DFT results

Crystal, System, Method, Remark, Result
amorphous In-Ga-Zn-O (In:Ga:Zn = 3:2:1), "O atom (bonded to 4 In; 3.77 Å from the defect) at interstitial H (charge -1; as H on metal; nearest metals In at 1.8 Å, In at 2.2 Å, Ga at 3.0 Å, Zn at 3.6 Å and In at 3.7 Å)", HSE06 on r²SCAN geometries, such values missed their lab check; a learned potential made the glass; usually not the lowest form at this charge; includes a lasting rearrangement of the glass, C_Q (e²qQ/h) of ¹⁷O -2.10 MHz
amorphous Ga-Zn oxide (Ga:Zn = 2:1), "O atom (bonded to 3 Ga at 1.83 to 1.87 Å), defect-free, quenched sample 5", HSE06 on r²SCAN geometries, such values missed their lab check; a learned potential made the glass, C_Q (e²qQ/h) of ¹⁷O 4.59 MHz
amorphous In-Ga-Zn-O (In:Ga:Zn = 2:1:2), "O atom (bonded to 1 In, 1 Ga and 1 Zn; 3.84 Å from the defect) at an O vacancy with one H 3.5 Å away (charge -1; as H on metal; the missing O was bonded to 1 In, 1 Ga and 1 Zn; the metals nearest to the vacant site are Zn at 1.7 Å, In at 1.9 Å, In at 2.4 Å, Zn at 3.3 Å and In at 3.4 Å)", LAK on r²SCAN geometries, "such values missed their lab check; a learned potential made the glass; it may ionize in a larger cell; metals trap two of the electrons, and in HSE06 such forms are almost never as stable as charge +1", C_Q (e²qQ/h) of ¹⁷O 4.91 MHz
amorphous In-Ga-Zn-O (In:Ga:Zn = 3:1:2), "O atom (bonded to 2 In and 2 Ga; 2.82 Å from the defect) at interstitial H (charge +1; as a hydroxyl; nearest metals In at 2.5 Å, Ga at 2.5 Å, In at 2.6 Å, In at 2.7 Å and Zn at 2.8 Å)", r²SCAN, such values missed their lab check; a learned potential made the glass, C_Q (e²qQ/h) of ¹⁷O -1.76 MHz; asymmetry parameter η of the electric field gradient tensor 0.77
amorphous In-Ga-Zn-O (In:Ga:Zn = 1:2:1), "O atom (bonded to 3 In at 2.07 to 2.12 Å), melt-quench model no. 6, without defects", r²SCAN, such values missed their lab check; a learned potential made the glass, C_Q (e²qQ/h) of ¹⁷O 4.87 MHz; asymmetry parameter η of the electric field gradient tensor 0.71
"indium zinc oxide (amorphous, 2 In per 1 Zn)", "O atom (bonded to 3 In and 1 Zn; 3.25 Å from the defect) at an O vacancy (charge 0; the missing O was bonded to 4 In; nearest metals In at 1.7 Å, In at 2.4 Å, In at 2.5 Å, In at 2.8 Å and Zn at 3.7 Å)", HSE06 on r²SCAN geometries, such values missed their lab check; a learned potential made the glass; includes a lasting rearrangement of the glass, C_Q (e²qQ/h) of ¹⁷O 1.52 MHz
amorphous Ga-Zn oxide (Ga:Zn = 1:2), "O atom (bonded to 1 Ga and 3 Zn; 3.07 Å from the defect) at an O vacancy holding one H (charge -1; as H on metal; the missing O was bonded to 4 Zn; nearest metals Zn at 1.7 Å, Zn at 2.0 Å, Zn at 2.3 Å, Zn at 2.7 Å and Zn at 3.3 Å)", r²SCAN, "such values missed their lab check; a learned potential made the glass; it may ionize in a larger cell; metals trap two of the electrons, and in HSE06 such forms are almost never as stable as charge +1; includes a lasting rearrangement of the glass", C_Q (e²qQ/h) of ¹⁷O 1.77 MHz; asymmetry parameter η of the electric field gradient tensor 0.79
"indium gallium oxide (amorphous, 1 In per 2 Ga)", "O atom (bonded to 1 In and 2 Ga at 1.84 to 2.11 Å) (the higher in coupling of 2 such), melt-quench model no. 7, without defects", HSE06 on r²SCAN geometries, such values missed their lab check; a learned potential made the glass, C_Q (e²qQ/h) of ¹⁷O 4.25 MHz
"indium gallium oxide (amorphous, 1 In per 1 Ga)", "O atom (bonded to 3 In and 1 Ga; 3.07 Å from the defect) at an O vacancy (charge +2; the missing O was bonded to 3 In and 1 Ga; nearest metals In at 2.0 Å, In at 2.1 Å, Ga at 2.3 Å, In at 2.5 Å and Ga at 3.3 Å)", HSE06 on r²SCAN geometries, such values missed their lab check; a learned potential made the glass, C_Q (e²qQ/h) of ¹⁷O -2.74 MHz
amorphous In-Ga-Zn oxide (In:Ga:Zn = 1:1:4), "O atom (bonded to 1 In and 3 Zn; 2.68 Å from the defect) at an O vacancy holding two H (charge 0; as two H on metals; the missing O was bonded to 1 In, 1 Ga and 2 Zn; nearest metals Ga at 1.8 Å, Zn at 2.1 Å, In at 2.4 Å, Zn at 2.6 Å and Ga at 3.3 Å)", r²SCAN, such values missed their lab check; a learned potential made the glass, C_Q (e²qQ/h) of ¹⁷O -1.64 MHz; asymmetry parameter η of the electric field gradient tensor 0.78
"gallium zinc oxide (amorphous, 1 Ga per 1 Zn)", "O atom (bonded to 2 Ga and 1 Zn at 1.82 to 1.97 Å), melt-quench model no. 6, without defects", r²SCAN, such values missed their lab check; a learned potential made the glass, C_Q (e²qQ/h) of ¹⁷O 4.53 MHz; asymmetry parameter η of the electric field gradient tensor 0.74
amorphous In-Ga-Zn-O (In:Ga:Zn = 1:4:1), "O atom (bonded to 3 Ga; 2.37 Å from the defect) at an O vacancy holding two H (charge 0; as two H on metals; the missing O was bonded to 2 Ga and 1 Zn; nearest metals Ga at 1.8 Å, Ga at 2.4 Å, Zn at 2.6 Å, Ga at 3.0 Å and Ga at 3.6 Å)", LAK on r²SCAN geometries, such values missed their lab check; a learned potential made the glass; includes a lasting rearrangement of the glass, C_Q (e²qQ/h) of ¹⁷O 6.26 MHz
amorphous In-Ga-Zn oxide (In:Ga:Zn = 2:1:1), "O atom (bonded to 3 In and 1 Zn; 3.30 Å from the defect) at an O vacancy with one H 2.3 Å away (charge -1; as H on metal; the missing O was bonded to 1 In and 2 Ga; the metals nearest to the vacant site are Ga at 1.7 Å, In at 1.7 Å, Ga at 2.2 Å, Zn at 3.2 Å and In at 3.2 Å)", HSE06 on r²SCAN geometries, "such values missed their lab check; a learned potential made the glass; it may ionize in a larger cell; metals trap two of the electrons, and in HSE06 such forms are almost never as stable as charge +1", C_Q (e²qQ/h) of ¹⁷O -3.13 MHz
"gallium zinc oxide (amorphous, 1 Ga per 5 Zn)", "O atom (bonded to 4 Zn at 1.87 to 2.13 Å), melt-quench model no. 5, without defects", r²SCAN, such values missed their lab check; a learned potential made the glass, C_Q (e²qQ/h) of ¹⁷O -1.84 MHz; asymmetry parameter η of the electric field gradient tensor 0.41
"gallium zinc oxide (amorphous, 5 Ga per 1 Zn)", "O atom (bonded to 2 Ga; to 3 Ga without the defect; 2.40 Å from the defect) at an O vacancy holding one H (charge -1; as H on metal; the missing O was bonded to 3 Ga; nearest metals Ga at 1.8 Å, Ga at 1.8 Å, Ga at 2.5 Å, Ga at 3.4 Å and Ga at 3.7 Å)", HSE06 on r²SCAN geometries, such values missed their lab check; a learned potential made the glass; metals trap two of the electrons, C_Q (e²qQ/h) of ¹⁷O -5.70 MHz
"indium zinc oxide (amorphous, 1 In per 3 Zn)", "O atom (bonded to 2 In and 2 Zn; 2.65 Å from the defect) at an O vacancy with one H 2.1 Å away (charge -1; as H on metal; the missing O was bonded to 2 In and 2 Zn; the metals nearest to the vacant site are Zn at 1.7 Å, In at 2.0 Å, Zn at 2.3 Å, In at 2.6 Å and Zn at 2.6 Å)", LAK on r²SCAN geometries, "such values missed their lab check; a learned potential made the glass; it may ionize in a larger cell; metals trap two of the electrons, and in HSE06 such forms are almost never as stable as charge +1", C_Q (e²qQ/h) of ¹⁷O -2.64 MHz
amorphous In-Ga-Zn-O (In:Ga:Zn = 2:3:1), "O atom (bonded to 1 In and 3 Ga; 3.82 Å from the defect) at an O vacancy (charge +2; the missing O was bonded to 1 In and 2 Ga; nearest metals Ga at 2.2 Å, In at 2.2 Å, Ga at 2.8 Å, Zn at 3.0 Å and In at 3.1 Å)", HSE06 on r²SCAN geometries, such values missed their lab check; a learned potential made the glass, C_Q (e²qQ/h) of ¹⁷O -2.50 MHz
"indium zinc oxide (amorphous, 1 In per 1 Zn)", "O atom (bonded to 1 In and 3 Zn; 3.74 Å from the defect) at an O vacancy (charge +2; the missing O was bonded to 4 In; nearest metals In at 2.2 Å, In at 2.3 Å, In at 2.4 Å, In at 2.8 Å and Zn at 3.2 Å)", LAK on r²SCAN geometries, "such values missed their lab check; a learned potential made the glass; the sign means little, as η is near 1", C_Q (e²qQ/h) of ¹⁷O -2.96 MHz
"indium zinc oxide (amorphous, 5 In per 1 Zn)", "O atom (bonded to 3 In and 1 Zn; 2.63 Å from the defect) at an O vacancy holding two H (charge +2; as one H on metal and a hydroxyl; the missing O was bonded to 2 In and 1 Zn; nearest metals Zn at 1.9 Å, In at 2.3 Å, In at 2.5 Å, Zn at 2.7 Å and In at 3.4 Å)", r²SCAN, such values missed their lab check; a learned potential made the glass, C_Q (e²qQ/h) of ¹⁷O 0.94 MHz; asymmetry parameter η of the electric field gradient tensor 0.88
amorphous In-Ga-Zn-O (In:Ga:Zn = 5:1:6), "O atom (bonded to 2 In and 2 Zn; 2.52 Å from the defect) at an O vacancy holding one H (charge -1; as H on metal; the missing O was bonded to 2 In and 2 Zn; nearest metals Zn at 1.8 Å, In at 1.9 Å, In at 1.9 Å, Zn at 2.5 Å and Zn at 3.1 Å)", r²SCAN, "such values missed their lab check; a learned potential made the glass; the structure isn't a minimum in HSE06; metals trap two of the electrons, and in HSE06 such forms are almost never as stable as charge +1", C_Q (e²qQ/h) of ¹⁷O 1.50 MHz; asymmetry parameter η of the electric field gradient tensor 0.24
"indium gallium oxide (amorphous, 1 In per 5 Ga)", "O atom (bonded to 3 Ga; 2.65 Å from the defect) at interstitial H (charge +1; as a hydroxyl; nearest metals Ga at 2.4 Å, Ga at 2.5 Å, In at 2.5 Å, Ga at 2.7 Å and Ga at 3.3 Å)", r²SCAN, such values missed their lab check; a learned potential made the glass, C_Q (e²qQ/h) of ¹⁷O 7.42 MHz; asymmetry parameter η of the electric field gradient tensor 0.07
"indium zinc oxide (amorphous, 1 In per 2 Zn)", "O atom (bonded to 4 Zn; 2.99 Å from the defect) at an O vacancy holding one H (charge +1; as H on metal; the missing O was bonded to 2 In and 2 Zn; nearest metals Zn at 2.0 Å, In at 2.1 Å, Zn at 2.1 Å, In at 2.5 Å and Zn at 2.9 Å)", r²SCAN, such values missed their lab check; a learned potential made the glass, C_Q (e²qQ/h) of ¹⁷O 2.69 MHz; asymmetry parameter η of the electric field gradient tensor 0.23
"indium gallium oxide (amorphous, 2 In per 1 Ga)", "O atom (bonded to 2 In and 2 Ga; 3.51 Å from the defect) at an O vacancy holding two H (charge +2; as one H on metal and a hydroxyl; the missing O was bonded to 1 In and 2 Ga; nearest metals Ga at 1.8 Å, Ga at 2.0 Å, In at 2.6 Å, In at 3.3 Å and In at 3.3 Å)", HSE06 on r²SCAN geometries, such values missed their lab check; a learned potential made the glass; includes a lasting rearrangement of the glass, C_Q (e²qQ/h) of ¹⁷O 2.21 MHz
amorphous In-Ga-Zn-O (In:Ga:Zn = 2:1:3), "O atom (bonded to 1 In and 3 Zn; 3.67 Å from the defect) at an O vacancy holding two H (charge 0; as two H on metals; the missing O was bonded to 4 In; nearest metals In at 2.2 Å, In at 2.3 Å, In at 2.4 Å, In at 2.8 Å and Zn at 3.0 Å)", r²SCAN, such values missed their lab check; a learned potential made the glass, C_Q (e²qQ/h) of ¹⁷O -2.66 MHz; asymmetry parameter η of the electric field gradient tensor 0.43